Calculated properties

formula  method  E_form [eV/atom]  expt.
high-BaSi2O5  DFT-r2SCAN  -3.2  BaSi2O5 (Pnma): formation enthalpy -2553.1 kJ/mol (298 K)